Q: What does r2SCAN+U give for Ba2YFeO5 [P21/c, no. 14]?
A: The root-mean-square displacement of Ba along one axis at 0 K is 0.039 Å, the root-mean-square displacement of Y along one axis at 0 K is 0.035 Å, the root-mean-square displacement of Fe along one axis at 0 K is 0.039 Å and the root-mean-square displacement of O along one axis at 0 K is 0.065 Å.